V2Te3 (space group R-3c), neutral vanadium monovacancy (v_V), supercell size: 30 atoms, chemical potential limit: Te-rich by r2SCAN+D3(BJ)-ATM → ΔE_f 0.7 eV
D019 MoIr3, Fe atom occupying an Ir lattice site (FeIr), 1 out of 18 by r2SCAN → substitutional energy 0.5 eV
Mg3BN3(1 1 0) (space group P4/mmm), thickness t = 10.9 Å by PBEsol → surface energy per unit area 0.8 J/m2
V2Ir3Al (space group P4/mmm), Cd atom occupying an Al lattice site (Cd_Al), 1 out of 4 by r2SCAN (remark: doubtful) → substitutional energy 2.9 eV
L21 ScNi2Ga, Ti atom occupying a Sc lattice site (TiSc), 1 out of 8 by r2SCAN+rVV10 → density of states N(E) averaged over approximately E_F ± 0.4 eV 0.630 states/eV per atom
Fe2Co3 (space group R-3m), (10-11) surface, 8.5 Å film by PBEsol (remark: not the ground state) → density of states N(E) averaged over approximately E_F ± 0.2 eV 1.096 states/eV per atom, spin polarization near the Fermi level -55.02 %, maximum atom-resolved spin moment 2.741 μ_B
In3Ga3P4Sb2 (space group Pmm2), Ge atom occupying a P lattice site (GeP) (site 4 of 4), 1 out of 8 by SOGGA → calculated energy gap between occupied and unoccupied states 0.000 eV
FeCoPdNi (space group P4mm), (110) surface, 3.6 Å film by r2SCAN → magnetization M 1.6 μ_B/atom
BaFeRhAs2(1 0 0) (space group I-4m2), thickness t = 6.0 Å by HSE12 (remark: doubtful) → electron work function 3.4 eV
In (space group I4/mmm), Ga substituting for In, 1 in 32 by PBEsol → density of states N(E) averaged over approximately E_F ± 0.4 eV 0.414 states/eV per atom
orthorhombic PbCl2(1 0 0), thickness t = 7.7 Å by TASK → ionisation energy 7.0 eV
Hf4Co7Ge3Si3 (space group R3m) by PBEsol → density of states N(E) averaged over approximately E_F ± 0.4 eV 0.491 states/eV per atom
CoAuAgSn2 (space group P3m1), neutral Au vacancy, 30-atom cell, from the pure elements by MACE-MPA-0 (machine-learned potential) → ΔE_f 0.6 eV
ZnAlPS (space group R3m) by HSE06 → calculated energy band gap 3.0 eV
Sr2AgGe2 (space group C2/m) by PBEsol (remark: without LO-TO splitting) → highest-frequency Γ mode without LO–TO splitting 204 cm^-1
Fe5Co6Ge (space group Immm) by r2SCAN → average volume per atom 12 Å^3/atom
Ta8Pt (space group I4/mmm) by rev-vdW-DF2 → density of states N(E) averaged over approximately E_F ± 0.4 eV 0.843 states/eV per atom
Pd6ZnIn5 (space group C2/m) by PBEsol (remark: doubtful: it relaxed to a cell whose proportions differ from the given one's by over 8%) → average volume per atom 17 Å^3/atom
ordered SrPbSi0.5Ge0.5 (space group Pmn21) by PBEsol → density of states N(E) averaged over approximately E_F ± 0.4 eV 0.546 states/eV per atom, SrPbSi–SrPbGe mixing energy (Pnma endmembers as reference) 0.467 meV/atom
AuSnSb (space group R3) by HSE06 → density of states N(E) averaged over approximately E_F ± 0.4 eV 0.358 states/eV per atom
Ca3Al3Si2NbO14 (space group P321), Ge atom occupying an Al lattice site (GeAl), 1 out of 6 by r2SCAN → net magnetic moment of the simulation cell (spin only) 1 μ_B, maximum atom-resolved spin moment 0.240 μ_B
ordered AgTe0.5S0.5 (space group P1), Pt atom occupying an Ag lattice site (PtAg) (site 3 of 4), 1 out of 16 by r2SCAN (remark: doubtful: it includes the strain energy of another functional's geometry) → substitutional energy -0.1 eV
Ta3Cu (space group Pm-3n), Zr atom occupying a Ta lattice site (ZrTa), 1 out of 24 by r2SCAN → unit cell dimension a 5.111 Å, ⟨d⟩ from the doped site to its 14 NNs 3.006 Å, relative change in mean atomic volume 0.755 %
ordered PtSe1.8Te0.2 (space group P1), neutral Se monovacancy (VSe) (site 2 of 9), 30 atoms per supercell, pure elements as reference by rVV10 → ΔE_f 1.7 eV